DFT results

Calculations on the (001) face of Au5Cu4Ga2 (C2/m, #12) (9.6 Å slab) with SevenNet-l3i5 (machine-learned potential) yield a surface energy per unit area of 0.69 J/m^2.
Calculations on the (10-10) face of Fe (P6/mmm, #191) (7.8 Å slab) with r2SCAN meta-GGA (remark: doubtful) yield a surface energy per unit area of 2.37 J/m^2. Experimentally, Fe (phase not stated) has a mean surface energy of 2 J/m² (solid, at elevated temperature).
With HSE12s, we obtain for the (010) face of TiAlNb2C4 (C2/m, #12) (6.2 Å slab) (remark: doubtful: it includes the strain energy of another functional's geometry) a surface energy per unit area of 3.39 J/m^2.
With WC, we obtain for the (001) face of LiLuS2 (I4_1/amd, #141) (8.1 Å slab) (remark: doubtful: it includes the strain energy of another functional's geometry) a surface energy per unit area of 0.66 J/m^2.
Calculations on the (001) surface of ZnSb2 (P43212) (10.5 Å film) with r2SCAN+D3(BJ) (remark: doubtful: it includes the strain energy of another functional's geometry) yield a surface energy per unit area of 0.43 J/m^2.
With PET-OMat-S (machine-learned potential), we obtain for the (10-10) face of Yb3AuIn3Ge2 (P-62m, #189) (18.9 Å slab) a surface energy per unit area of 0.68 J/m^2.
Calculations on the (11-20) face of Ta2NbVN4 (P-6m2, #187) (4.3 Å slab) with DFT (PBEsol) yield a surface energy per unit area of 3.32 J/m^2.
Calculations on the (10-11) face of GdGa2 (P6/mmm, #191) (10.8 Å slab) with HSE06 hybrid DFT (remark: doubtful: it includes the strain energy of another functional's geometry) yield a surface energy per unit area of 1.11 J/m^2.
Calculations on the (010) surface of Ag2HgGeSeTe3 (Cm) (8.9 Å film) with vdW-DF2 (remark: doubtful: it includes the strain energy of another functional's geometry) yield a surface energy per unit area of 0.26 J/m^2.
Calculations on the (0001) face of Sr2PtSn6 (P-3m1, #164) (18.0 Å slab) with DFT-LDA (remark: doubtful: it includes the strain energy of another functional's geometry) yield a surface energy per unit area of 0.82 J/m^2.
With MACE-MPA-0 (machine-learned potential), we obtain for the (11-20) face of InGaAsSb (P3m1, #156) (6.5 Å slab) a surface energy per unit area of 0.40 J/m^2.
With r2SCAN meta-GGA, we obtain for the (100) surface of CaMg2Cu4 (I4/mcm) (7.7 Å film) a surface energy per unit area of 1.05 J/m^2.
With r2SCAN meta-GGA, we obtain for the (001) face of Nb6Mo5Rh (Immm, #71) (13.5 Å slab) a surface energy per unit area of 2.94 J/m^2.
With r2SCAN+SOC, we obtain for the (311) surface of L12 Pt3Ag (Pm-3m) (3.6 Å film) a surface energy per unit area of 1.71 J/m^2.
Calculations on the (100) face of FeNi5Ga2 (I4/mmm, #139) (3.7 Å slab) with DFT (PBEsol) yield a surface energy per unit area of 1.92 J/m^2.
Calculations on the (010) face of Ga2SSeTe (Cc, #9) (6.9 Å slab) with DFT (PBEsol) yield a surface energy per unit area of 0.51 J/m^2.